TiTaZn2 intermetallic in #123
functional: r2SCAN
formation energy from the elements: -0.15 eV atom⁻¹

yttrium nickel silicide (Y2Ni3Si) in #194
functional: r2SCAN
formation energy from the elements: -0.58 eV atom⁻¹